With r²SCAN+rVV10, we obtain for the reaction [C4H9O3P]H* + RuO4 → [C4H9O3P]ORuO2(OH)* at a full inhibitor layer of butylphosphonic acid (bound by BuPO3H2 + OH* → PC4H10O3* + H2O; 3.4 per nm²) on a-SiO<sub>2</sub> slab with 4.1 surface OH per nm² (supercell area of 1.45 nm²) (remark: one patch of a glass that a learned potential made; the slab has a lower form) a net Bader charge of the reacting C atom at the TS of -0.07 e and a net Bader charge of the reacting H atom at the TS of 0.40 e.
Calculations on an O atom (neighbours Zn at 1.93 Å (which has 5 O), In at 2.03 Å (4 O), In at 2.08 Å (5 O); 3.21 Å from the defect) at an O vacancy (charge +1; the missing O was bonded to 1 In and 2 Zn; nearest metals Zn at 1.5 Å, In at 2.0 Å, Zn at 2.6 Å, Zn at 3.3 Å and Zn at 3.4 Å) in amorphous indium gallium zinc oxide with an atomic ratio of In:Ga:Zn = 2:1:3 with HSE06 on r²SCAN geometries (remark: a learned potential made the glass; it may ionize in a larger cell; this form is never the stable one in HSE06) yield a site-projected s spin magnetisation (PAW sphere) of 0.007 electrons and a p spin population ρ<sub>p</sub> inside the atom's PAW sphere of 0.065 electrons.
With a collision-limit estimate on r²SCAN-D4//PBE0-D3(BJ), we obtain for the gas-phase reaction Zr(NMe2)2(OH)2 → Zr(NMe2)(OH)2 + NMe2 (remark: not checked against measurements) a log₁₀ of the upper-bound high-pressure-limit rate coefficient in s⁻¹ at 200 °C of -17.5, a log₁₀ of the upper-bound high-pressure-limit rate coefficient in s⁻¹ at 300 °C of -11.2 and a log₁₀ of the upper-bound high-pressure-limit rate coefficient in s⁻¹ at 400 °C of -6.8.
Calculations on polar Pca2₁ Hf<sub>0.5</sub>Zr<sub>0.5</sub>O<sub>2</sub> containing Zn on 3.12% of cation sites together with compensating O-site vacancies on 1.56% of O sites ((001)-oriented film at +2% biaxial strain, single Zr<sub>16</sub>Hf<sub>15</sub>ZnO<sub>63</sub> special quasirandom structure) with GGA-PBEsol (remark: not checked against measurements) yield an ε<sub>r</sub>^S (static, mean) of 26.7, a clamped out-of-plane dielectric constant of the film (static) of 27.4, a mean optical dielectric constant of 5.27, an ε<sub>a</sub> at fixed strain (static, long axis) of 22.4, a static relative permittivity ε<sub>r</sub> along the b axis at constant strain of 30.4 and a clamped static relative permittivity along the polar axis c of 27.4.
With r²SCAN with HSE06 band edges, we obtain for interstitial H in HfZrO4 (space group P-1) (an ordered alloy) (remark: a lower state may be missing; the host's gap may be too narrow) a charge-state transition level (−/+) referenced to the VBM of 3.90 eV and a charge-state transition level (−/+) under the CBM of 1.48 eV.
Calculations on Au<sub>2</sub>BaSb<sub>2</sub> (space group P2<sub>1</sub>/m, no. 11) (structure optimized with r2SCAN, axes chosen so that c > a > b) with r²SCAN + SOC + Boltzmann transport with a constant relaxation time (remark: the same calculation in r2SCAN missed its lab check on Hall coefficients for a constant mean free path; without dispersion, so weakly bound layers or chains may lie too far apart; so anisotropic that a polycrystal's value can lie far from the mean) yield an ordinary R<sub>H</sub> at 295 K (low-field limit, directional average, negative if electron-like) of 2.22 ×10⁻¹⁰ m³/C.
With GGA-PBEsol, we obtain for TiO<sub>2</sub> (rutile) ((110) film strained 50% of the way to the lattice of IrO2, space group Cmm2, the ideal rutile cell's axes a ≤ b) (remark: the same calculation in PBEsol on the r2SCAN+rVV10 structure missed its lab check) a clamped-ion permittivity ε<sub>∞</sub>,a of 7.34, a relative permittivity at optical frequencies for E ∥ b of 7.34 and an optical permittivity ε<sub>∞</sub> along c of 7.98.
Calculations on a free-standing (11-20) film of 10 cation layers cut from wurtzite (P63mc) GaN (in-plane lattice relaxed, with areas as cut, bare) with one-shot HSE06 on r²SCAN+rVV10 orbitals and geometries (remark: not checked against measurements; the k-mesh can miss a band edge) yield an electron affinity measured from the bulk E<sub>C</sub> to the mean of the two surface vacuum levels of 3.48 eV.
With HSE06 on r²SCAN geometries, we obtain for an O atom (neighbours Zn at 1.84 Å (which has 3 O), Ga at 1.86 Å (4 O), Zn at 1.90 Å (4 O); 3.05 Å from the defect) at an O vacancy (charge +2; the missing O was bonded to 2 Ga and 1 Zn; nearest metals Zn at 2.8 Å, Ga at 3.0 Å, Ga at 3.1 Å, Ga at 3.1 Å and Zn at 3.1 Å) in low-density a-InGaZnO<sub>4</sub> (ρ = 5.24 g/cm³) (remark: such values missed their lab check; a learned potential made the glass; includes a lasting rearrangement of the glass) a ¹⁷O NMR quadrupolar coupling parameter C_Q of 6.25 MHz and an asymmetry parameter η of the electric field gradient tensor of 0.26.
With r²SCAN, we obtain for h-BN-like GaN with 2.08% B substitution on the cation sublattice, layers constrained to be planar (σ = 0, single SQS configuration, Ga<sub>47</sub>BN<sub>48</sub>) (remark: not checked against measurements) a total energy difference with respect to the wurtzite phase of 483.8 meV per formula unit.
Calculations on the gas-phase reaction Al(C2H5)2(acac) → Al(C2H5)(acac) + C2H5 (acac: acetylacetonate) with RPBE//PBE0-D3(BJ) (remark: not checked against measurements) yield an enthalpy change for the reaction at 298 K of 263.7 kJ mol⁻¹.
With r²SCAN+rVV10//rev-vdW-DF2, we obtain for CH<sub>2</sub>CH on CH-precovered Ir(111) (7.8 CH/nm²) (A = 1.03 nm²) (remark: the same calculation in rev-vdW-DF2 missed its lab check on clean surfaces; an adsorbed state may be short-lived) an E<sub>ads</sub> − E<sub>ads</sub>(clean surface), positive if weaker of 0.43 eV.